DFT results

1. Hf₂CaSrO₆ [Fm-3m]: HSE06 theoretical lowest direct bandgap 5.341 eV
2. CoNi3 [R-3m], -0.5% uniaxial strain along [0001]: WC DOS near EF (about ±0.2 eV) 1.216 states/eV per atom, average vF 2.960 10⁵ m/s, spin polarization near the Fermi level -72.83 %, largest single-site spin moment (m_max) 1.672 μB; vs experiment: unstrained CoNi3 (Fm-3m): ordered moment 1.9 μB (for Co, neutron diffraction)
3. MoSTe [P-3m1]: PBE+D3(BJ) ΔHf -0.59 eV/atom
4. Mn₂PCl [R-3m], pressurized to 1.5 GPa: PBE net magnetic moment μ 0.00 μ_B/atom
5. CaGaSiH [P3m1], on the lattice of CaGaGeH: GW (G0W0 from PBE) theoretical bandgap 0.81 eV
6. MoS2, sheet, +1.5% uniaxial strain along a shortest lattice vector: r2SCAN lowest zone-center optical phonon frequency (negative if imaginary) 280.4 cm⁻¹
7. In₂AuSb₂ [P-1], ε_biax = +1.5% in the (001) plane: WC DOS near EF (about ±0.2 eV) 0.389 states/eV per atom
8. AlNO₄ [P3₁21]: HSE06@PBE theoretical lowest direct bandgap 7.998 eV
9. α-germanium(IV) nitride, under biaxial strain of +4.5% in the (0001) plane, other dimensions fixed: PBE (remark: doubtful) mh* (harmonic average over directions) 1.354 m_e
10. L21 AlAu₂Mn: r2SCAN theoretical bandgap 0.00 eV
11. Zr₂SrBaO₆ [P4/mmm], pressurized to 12 GPa: LDA cell length a 4.050 Å, unit-cell parameter c 8.097 Å, theoretical density 6.295 g/cc, mean nearest-neighbour (NN) spacing 2.183 Å, minimum distance from Zr to its nearest neighbors 2.000 Å, maximum distance from Zr to its first-shell neighbors 2.049 Å
12. SnZrTe₄ [P2/m]: PBE+D3(BJ) DOS near EF (about ±0.2 eV) 0.468 states/eV per atom
13. WHfLi₂O₆ [R3]: PET-OMat-S (machine-learned potential) GH 92.17 GPa, Hill Young's modulus EH 223.5 GPa, c11 233.9 GPa, c12 46.38 GPa, c13 89.59 GPa, c33 257.0 GPa
14. ZnSnAs₂ (zinc tin arsenide) [I-42d], in the unit cell of ZnGeAs₂: PBEsol c33 125.3 GPa, c44 46.02 GPa, ν_VRH 0.351, polycrystalline longitudinal sound velocity 4.829 km/s, shear sound speed (polycrystalline) 2.313 km/s, Debye temperature from elastic constants 274.6 K; vs experiment: unstrained ZnSnAs2 (I-42d): transverse speed of sound 2.49 km/s, Debye temperature 271 K (from data near 4 K, thermal conductivity)
15. TiIrBr6 [C2/c]: PET-OMat-S+D3(BJ) (machine-learned potential) highest zone-center phonon frequency of the computed cell 289.6 cm⁻¹, ΔE vs. C2 order -17.51 meV atom⁻¹
16. TiMoN [Imma]: PBE DOS near EF (about ±0.2 eV) 0.609 states/eV per atom